With PBEsol, we obtain for MnBa₃N₃ [P6₃/m, #176] a current-weighted electron mean free path at 300 K of 3.8 nm and a magnitude of the current spin polarization of 0.0 %.